lone Fe adatom at a step of Mo(110) whose edge runs along a close-packed row; r2SCAN+rVV10 (remark: the slab's magnetism may be an artefact); first-neighbour Mo distance at the step foot 2.42 Å; q_Bader at the step foot -0.04 e; Hirshfeld spin moment, absolute value, at the step's foot 3.15 μB
single Y atom adsorbed on the pristine β-Mo2N(001) surface; rev-vdW-DF2; minimum adatom–Mo distance at the TS of the lowest-barrier hop 2.70 Å; adatom height at the transition state of the easiest hop, relative to the clean surface's outermost atom 1.89 Å; net atomic charge from Bader analysis at the saddle of the easiest hop 1.01 e; abs(ms) of the adatom from Hirshfeld partitioning, saddle point of the lowest-barrier hop 0.00 μB